Computed values

Calculations on Ag3SnSe3 (R-3) with r2SCAN meta-GGA yield an E_f of -0.2 eV atom⁻¹.
Calculations on rhombohedral TlMgP (R-3m, #166) with r2SCAN+rVV10 yield an E_f of -0.4 eV atom⁻¹.
With r2SCAN meta-GGA, we obtain for trigonal ordered Rb1.5Na0.5BeH4 (P-3m1, #164) an E_f of -0.3 eV atom⁻¹.
Calculations on monoclinic Fe2Sr2Ge2C (C2/m, #12) with r2SCAN meta-GGA yield an E_f of -0.3 eV atom⁻¹.
With r2SCAN meta-GGA, we obtain for hexagonal Ga6Ni4Ba (P-6m2, #187) an E_f of -0.3 eV atom⁻¹.
Calculations on tetragonal Ir2CoFe (P4/mmm, #123) with r2SCAN meta-GGA yield an E_f of -0.1 eV atom⁻¹.
Calculations on rhombohedral PuTl2RbI6 (R3, #146) with r2SCAN+U yield an E_f of -1.2 eV atom⁻¹.
With r2SCAN+U, we obtain for monoclinic PuCuCs2I6 (C2/m, #12) an E_f of -1.4 eV atom⁻¹.
With r2SCAN+rVV10, we obtain for orthorhombic SnAl4Te7 (Pmn21, #31) an E_f of -0.5 eV atom⁻¹.
Calculations on monoclinic Al6Zn2Mg (C2/m, #12) with r2SCAN meta-GGA yield an E_f of 0.0 eV atom⁻¹.
Calculations on Rh2CuZn3 (Cmmm) with r2SCAN meta-GGA yield an E_f of -0.4 eV atom⁻¹.
With r2SCAN+rVV10, we obtain for tetragonal In5K3Se8 (P422, #89) an E_f of -1.0 eV atom⁻¹.